Simulation summary

## gas-phase dissociation Ni(CO)3(SMe2) → Ni(CO)2(SMe2) + CO
PBE0-D3(BJ)//ωB97X-D3(BJ) results
remark: not checked against measurements
BDE(0 K): 1.13 eV

## the gas-phase dissociation Ir(hfac)(C2H4)2 → Ir(C2H4)2 + hfac, hfac: hexafluoroacetylacetonato
ωB97M-V//ωB97X-D3(BJ) results
remark: not checked against measurements
BDE(0 K): 4.00 eV

## gas-phase dissociation tBuF → tBu + F, parent molecule: tert-butyl fluoride
PBE0-D3(BJ)//ωB97X-D3(BJ) results
remark: not checked against measurements
BDE(0 K): 4.75 eV

## gas-phase dissociation acac → CH3C(O)CHCO + CH3, parent molecule: the neutral radical of the acetylacetonato ligand
ωB97M-V//ωB97X-D3(BJ) results
remark: not checked against measurements
BDE(0 K): 1.22 eV

## OsOCl4 → OsOCl3 + Cl (gas phase)
B2GP-PLYP-D3(BJ)//ωB97X-D3(BJ) results
remark: not checked against measurements
BDE(0 K): 2.52 eV

## HfBr2 → HfBr + Br (gas phase)
ωB97M-V//ωB97X-D3(BJ) results
remark: not checked against measurements; includes a large, rough spin-orbit shift; spin-contaminated
BDE(0 K): 4.53 eV

## gas-phase dissociation SnCl3(OEt) → SnCl2(OEt) + Cl
PBE0-D3(BJ)//ωB97X-D3(BJ) results
remark: not checked against measurements
BDE(0 K): 3.51 eV

## GaF2Cl → GaFCl + F (gas phase)
PBE0-D3(BJ)//ωB97X-D3(BJ) results
remark: not checked against measurements
BDE(0 K): 4.98 eV

## TiOBr → TiBr + O (gas phase)
PBE0-D3(BJ)//ωB97X-D3(BJ) results
remark: not checked against measurements
BDE(0 K): 6.77 eV

## MnF2 → MnF + F (gas phase)
ωB97M-V//ωB97X-D3(BJ) results
remark: not checked against measurements
BDE(0 K): 5.58 eV

## the gas-phase dissociation i-C3F7OCH3 → CF3CF(O)CF3 + CH3, parent molecule: heptafluoroisopropyl methyl ether
r2SCAN-D4//ωB97X-D3(BJ) results
remark: not checked against measurements
BDE(0 K): 3.27 eV

## Au–PH3 bond cleavage in gas-phase Au(PH3)
r2SCAN-D4//ωB97X-D3(BJ) results
remark: not checked against measurements
BDE(0 K): 1.18 eV

## the gas-phase dissociation CF3Cl → CF2Cl + F
B2GP-PLYP-D3(BJ)//ωB97X-D3(BJ) results
remark: not checked against measurements
BDE(0 K): 5.12 eV

## the gas-phase dissociation RuCl2(CO)2 → RuCl(CO)2 + Cl
r2SCAN-D4//ωB97X-D3(BJ) results
remark: not checked against measurements
BDE(0 K): 2.98 eV

## the gas-phase dissociation Si(OEt)3 → Si(OEt)2 + OEt
PBE0-D3(BJ)//ωB97X-D3(BJ) results
remark: not checked against measurements; a structure keeps a stray imaginary mode
BDE(0 K): 2.76 eV

## the gas-phase dissociation ReOF2 → ReF2 + O
ωB97M-V//ωB97X-D3(BJ) results
remark: not checked against measurements
BDE(0 K): 6.78 eV

## the gas-phase dissociation In(vinyl) → In + C2H3
CCSD(T)//ωB97X-D3(BJ) results
remark: not checked against measurements
BDE(0 K): 2.58 eV

## gas-phase dissociation Ru(C2Me2)(CO)3 → Ru(CO)3 + MeC≡CMe, C2Me2: 2-butyne
ωB97M-V//ωB97X-D3(BJ) results
remark: not checked against measurements
BDE(0 K): 1.84 eV

## dissociation of gaseous SiH2(CO) into SiH2 and CO
B2GP-PLYP-D3(BJ)//ωB97X-D3(BJ) results
remark: not checked against measurements
BDE(0 K): 1.04 eV

## the gas-phase dissociation MoCl2(PMe3)2 → MoCl2(PMe3) + PMe3
PBE0-D3(BJ)//ωB97X-D3(BJ) results
remark: not checked against measurements; a ground state's spin is unsure
BDE(0 K): 1.57 eV

## the gas-phase dissociation AlClBr → AlCl + Br
PBE0-D3(BJ)//ωB97X-D3(BJ) results
remark: not checked against measurements
BDE(0 K): 2.47 eV

## gas-phase dissociation GaCl3(NHMe2) → GaCl2(NHMe2) + Cl
B2GP-PLYP-D3(BJ)//ωB97X-D3(BJ) results
remark: not checked against measurements
BDE(0 K): 4.55 eV

## dissociation of gaseous HfCl3(OAc) into HfCl3 and OAc
ωB97M-V//ωB97X-D3(BJ) results
remark: not checked against measurements
BDE(0 K): 5.77 eV

## gas-phase dissociation AlH2(OEt) → AlH2 + OEt
CCSD(T)//ωB97X-D3(BJ) results
remark: not checked against measurements; a structure keeps a stray imaginary mode
BDE(0 K): 5.01 eV

## gas-phase dissociation Mo(MeCp)(CO)(NO) → Mo(MeCp)(CO) + NO
r2SCAN-D4//ωB97X-D3(BJ) results
remark: not checked against measurements; a ground state's spin is unsure
BDE(0 K): 3.75 eV

## the gas-phase dissociation TeI → Te + I
PBE0-D3(BJ)//ωB97X-D3(BJ) results
remark: not checked against measurements
BDE(0 K): 1.93 eV

## the gas-phase dissociation AcOH → HOCO + CH3, parent molecule: acetic acid
ωB97M-V//ωB97X-D3(BJ) results
remark: not checked against measurements
BDE(0 K): 4.10 eV

## gas-phase atomization of SrCl to Sr + Cl
ωB97M-V//ωB97X-D3(BJ) results
remark: not checked against measurements
BDE(0 K): 4.15 eV

## the gas-phase dissociation AsOF2 → AsOF + F
r2SCAN-D4//ωB97X-D3(BJ) results
remark: not checked against measurements
BDE(0 K): 2.68 eV

## SF4 → SF3 + F (gas phase)
r2SCAN-D4//ωB97X-D3(BJ) results
remark: not checked against measurements
BDE(0 K): 3.96 eV

## the gas-phase dissociation SnMe3Ph → SnMe3 + Ph
r2SCAN-D4//ωB97X-D3(BJ) results
remark: not checked against measurements
BDE(0 K): 3.10 eV

## gas-phase dissociation BMe(OMe)2 → B(OMe)2 + CH3
ωB97M-V//ωB97X-D3(BJ) results
remark: not checked against measurements
BDE(0 K): 4.59 eV